Simulation summary

Crystal, Space group, Theory, Remark, Result
C₄H₆CdClN₃O₃S, P1̄, r²SCAN+rVV10, -, elastic constant (C24) -0.2 GPa; elastic constant (C25) 2.8 GPa; elastic constant (C26) -1.8 GPa; elastic constant (C34) -3.4 GPa; elastic constant (C35) 10.6 GPa; elastic constant (C36) -4.5 GPa
Nb₅Ta₇, Cmmm, r²SCAN, -, elastic constant (C11) 265 GPa; elastic constant (C12) 155 GPa; elastic constant (C13) 151 GPa; elastic constant (C22) 264 GPa; elastic constant (C23) 155 GPa; elastic constant (C33) 267 GPa
C16H10, P21/c, r²SCAN+rVV10, -, elastic constant (C11) 15.7 GPa; elastic constant (C12) 8.0 GPa; elastic constant (C13) 5.7 GPa; elastic constant (C22) 18.4 GPa; elastic constant (C23) 9.3 GPa; elastic constant (C33) 14.3 GPa
SnIn₂Mg₉, P4/mmm, r²SCAN, -, elastic constant (C11) 77.5 GPa; elastic constant (C12) 29.4 GPa; elastic constant (C13) 29.1 GPa; elastic constant (C33) 79.9 GPa; elastic constant (C44) 23.4 GPa; elastic constant (C66) 23.8 GPa
MoSr₂O₅, C2/m, r²SCAN, elastically unstable, elastic constant (C44) -12.8 GPa; elastic constant (C55) 5.9 GPa; elastic constant (C66) -9.6 GPa; elastic constant (C15) 5.5 GPa; elastic constant (C25) -3.5 GPa; elastic constant (C35) -9.3 GPa
Ti₄C₂O, C2/m, r²SCAN, -, elastic constant (C11) 352 GPa; elastic constant (C12) 108 GPa; elastic constant (C13) 125 GPa; elastic constant (C22) 421 GPa; elastic constant (C23) 73.0 GPa; elastic constant (C33) 368 GPa
C₁₅H₁₂BrFN₂O₄, P1, r²SCAN+rVV10, -, elastic constant (C11) 18.2 GPa; elastic constant (C12) 9.2 GPa; elastic constant (C13) 6.6 GPa; elastic constant (C22) 23.3 GPa; elastic constant (C23) 6.4 GPa; elastic constant (C33) 32.6 GPa
CaH₄P₂O₈, P1̄, r²SCAN, -, elastic constant (C45) 6.8 GPa; elastic constant (C46) 6.2 GPa; elastic constant (C56) -5.2 GPa
Bi₂SbAs, R3m, r²SCAN+rVV10, -, elastic constant (C11) 74.2 GPa; elastic constant (C12) 29.7 GPa; elastic constant (C13) 17.8 GPa; elastic constant (C33) 33.1 GPa; elastic constant (C44) 7.1 GPa; elastic constant (C14) -3.5 GPa
Th2NiB10, Pbam, r²SCAN, -, elastic constant (C11) 404 GPa; elastic constant (C12) 146 GPa; elastic constant (C13) 74.7 GPa; elastic constant (C22) 417 GPa; elastic constant (C23) 68.4 GPa; elastic constant (C33) 525 GPa
Ge₂SeS₃, Cm, r²SCAN+rVV10, -, elastic constant (C11) 21.9 GPa; elastic constant (C12) 2.7 GPa; elastic constant (C13) 2.8 GPa; elastic constant (C22) 128 GPa; elastic constant (C23) 2.0 GPa; elastic constant (C33) 20.3 GPa
GaTaIr₂, I4/mmm, r²SCAN, -, elastic constant (C11) 354 GPa; elastic constant (C12) 263 GPa; elastic constant (C13) 198 GPa; elastic constant (C33) 476 GPa; elastic constant (C44) 86.6 GPa; elastic constant (C66) 203 GPa
Ga₅Zn₃Sr₂, P4̄m2, r²SCAN, -, elastic constant (C11) 100 GPa; elastic constant (C12) 28.1 GPa; elastic constant (C13) 41.6 GPa; elastic constant (C33) 104 GPa; elastic constant (C66) 32.1 GPa
CuGeSiP₃, Cm, r²SCAN, -, elastic constant (C46) -13.7 GPa
Zr₂ON₂, P1, r²SCAN, -, elastic constant (C44) 102 GPa; elastic constant (C55) 96.9 GPa; elastic constant (C66) 98.0 GPa; elastic constant (C14) 1.4 GPa; elastic constant (C15) -0.2 GPa; elastic constant (C16) -0.9 GPa
ZnAuBa₃, P2₁/m, r²SCAN, -, elastic constant (C46) 0.4 GPa